Simulation summary

| Compound | Case | Method | Remark | Result |
|---|---|---|---|---|
| a-Ga₂O₃ | Ga atom (with a share of the trapped electrons; neighbours O at 1.81, 1.85 and 2.02 Å; nearest metal Ga at 2.40 Å; 1.7 Å from the defect) at an O vacancy with one H 2.3 Å away (charge -1; as H on metal; the missing O was bonded to 3 Ga; the metals nearest to the vacant site are Ga at 1.0 Å, Ga at 1.7 Å, Ga at 3.0 Å, Ga at 3.5 Å and Ga at 3.6 Å) | DFT (r2SCAN) | a learned potential made the glass; metals trap two of the electrons; includes a lasting rearrangement of the glass | increase in s-electron count within the atomic sphere relative to the same atom without the defect 0.10 |
| Al(CH₂CHCH₂)I₂* → AlI₂* + CH₂CHCH₂* on Al-terminated Ni₂Al₃(10-11) | - | r2SCAN+rVV10//rev-vdW-DF2 | this method puts whole depositions too far uphill | surface reaction energy ΔE, each adsorbate in its own cell 0.02 eV |
| hydroxyl-terminated α-Al₂O₃(0001) (15.3 μ-OH/nm²) | band of the rock of CH3 bonded to Si (mixed with the bend of OH bonded to two Al; the highest in wavenumber of 3 such; 3 modes per cell) at the reacting site before the step O-SiMe3* + AlMe3 → O-AlMe2* + SiMe4 (earlier: SiMe3(NMe2) binds at O-H and loses NMe2 as HNMe2), computational cell 1.4 nm² in area | rev-vdW-DF2 | not checked against measurements | integrated IR absorption intensity per cell, polarised along the surface normal 30 km/mol |
| elementary step MoCl₅* + H* ⟶ MoCl₄* + HCl* on H-precovered Mo(321) at 10.8 H per nm² | slab area 1.11 × 10⁻¹⁴ cm² per cell | harmonic transition-state theory on rev-vdW-DF2 | this method missed its lab check on clean surfaces' barriers; it may split as it lands; the barrier may be far too high, as the path may not begin at the reactant's lowest pose; the layer rearranges into a higher form than its reference, and a lower one may exist; the path's real top is probably higher; only an estimate, as no saddle converged; may be too fast, as any rise to the separated fragments isn't counted | base-10 logarithm of the per-site forward rate constant in s⁻¹ at 200 °C and unit coverages -6.5; base-10 logarithm of the per-site forward rate constant in s⁻¹ at 300 °C and unit coverages -2.5; base-10 logarithm of the per-site forward rate constant in s⁻¹ at 400 °C and unit coverages 0.3 |